[HSE] alpha-quartz SiO2 [P3221], C on Si's site next to a vacancy of O, charge -1, spin 1/2, about C1 symmetry, nucleus: O with 1 C at 1.38 Å and 1 Si at 1.64 Å, 1.38 Å from the atom with the most spin: spin-up minus spin-down p occupation in the atom's PAW sphere = 0.043 electrons